Ga2AsSb [P3m1], on the lattice of In2AsSb
functional: HSEsol
computed electronic band gap: 0.00 eV
measured: unstrained GaAs0.5Sb0.5 (alloy, F-43m): band gap 0.81 eV

defect chalcopyrite HgAl2Te4, external pressure of 2 GPa
functional: optB88-vdW
harmonic average of the effective mass of holes over crystal directions: 0.258 m0

Cs3FeF6 [Fm-3m]
functional: WC
cell volume per atom: 20.7 Å^3/atom

CdHgSSe [Pmm2]
functional: r²SCAN
a-axis lattice constant: 4.270 Å
unit cell dimension b: 4.273 Å
c-axis lattice parameter: 6.008 Å
crystal density: 6.424 g/cm3
mean nearest-neighbour distance: 2.585 Å

tetragonal BaTiO3 [P4mm], ε_biax = +1% in the (001) plane
functional: HSE06
computed electronic band gap: 3.28 eV
measured: unstrained BaTiO3 (perovskite, P4mm): band gap 3.3 eV (approximate)

Ba2BiNbO6 [P4/mmm]
functional: PBE
crystal density: 6.868 g/cm3
mean nearest-neighbour distance: 2.271 Å
a-axis lattice constant: 4.333 Å
c-axis lattice parameter: 8.660 Å
mean distance between the bismuth site and the 6 closest atoms: 2.245 Å

ZnSnO3 [R3c]
functional: HSE06
computed electronic band gap: 2.68 eV
measured: band gap 3.4 eV

Al2PSb [P-4m2], on the lattice of Al2AsSb
functional: PBEsol
computed smallest direct gap: 0.537 eV

ordered GaP0.5As0.5 [P3m1], external pressure of 3 GPa
functional: CHGNet 0.3.0 (machine-learned potential)
remark: without LO-TO splitting
highest-frequency Γ mode without LO–TO splitting: 291 cm⁻¹

Ni3Ga2Sn2 [Cm], +2% uniaxial strain along [100]
functional: MACE-MPA-0 (machine-learned potential)
strain energy Es: 1.691 meV/atom
uniaxial normal stress (compression negative): 1.665 GPa

GeSiO2S2 [C2], +2.25% shear deformation between [010] and [100]
functional: HSE06@PBE
computed smallest direct gap: 3.571 eV

beta-pyrochlore CsW2O6, ε_biax = -1% in the (001) plane
functional: PBEsol
cell volume per atom: 15.1 Å^3/atom